DFT results

diamond(100)-(2×1), with one H on each dimer atom, after replacing 7.9 H per nm² by Cl, removal of one surface atom as CCl4(g), 1.01 nm² cell by RPBE//r2SCAN+rVV10 (remark: not checked against measurements; an upper bound) -> minimum removal energy over the sites sampled, any ligands coming from the surface 7.10 eV
partially F-substituted Ge(111):H (one H per top Ge atom, 7.2 H nm⁻² exchanged for F), removal of one surface atom as GeF(g), 1.25 nm^2 surface supercell by r2SCAN+rVV10 (remark: not checked against measurements; an upper bound) -> minimum removal energy over the sites sampled, any ligands coming from the surface 4.47 eV
GaN(10-10) whose top Ga and N atoms carry one OH and one H respectively, after F has displaced 4.1 OH per nm², removal of one surface atom as GaF3(g), 0.99 nm^2 surface supercell by HSE06//r2SCAN+rVV10 (remark: not checked against measurements; an upper bound) -> minimum removal energy over the sites sampled, any ligands coming from the surface 6.25 eV